formula, system, method, remark, result
intermediate in the aqueous cleavage of the Si-O bond of Si(OH)3-OPO(OH)2 (a cluster model of phosphosilicate glass) by HF, "3 further explicit waters, etchant at 1 mol/L, associative path; at this point: adduct", ωB97M-V/SMD//B3LYP-D4, -, Si(central)–O(leaving) Wiberg index 0.48; IAO partial charge of the central Si 1.93 e; IAO-derived partial atomic charge on the O being displaced -0.99 e; Wiberg bond order (WBO) of the new silicon–fluorine bond 0.50
indium(III) arsenide, "Fe interstitial defect, chemical potentials referenced to the elemental phases", rev-vdW-DF2 with HSE06 band edges, a lower state may be missing; not checked against measurements, defect formation energy E^f for a mid-gap Fermi level 1.68 eV; favoured charge state with the Fermi energy at the middle of the band gap 2 e
p-OSG (SiCOH) with 2 CH3 per 3 Si (cell composition Si27C18O45H54), "reaction Si-O + HF → Si-F + H-O of one molecule with one Si-O bond, mean of representative bonds, n = 3", r2SCAN on r2SCAN+rVV10 geometries, the same calculation in r2SCAN+rVV10 missed its lab check on reaction energies; the glass is a bond-switching model, "ΔrE relative to the infinitely separated molecule and glass, negative if exoergic -0.20 eV"
CH4 adsorbed on Al/Ir-terminated IrAl(110), -, optB88-vdW//rev-vdW-DF2, the same calculation in rev-vdW-DF2 missed its lab check, E_ads (negative if bound) -0.16 eV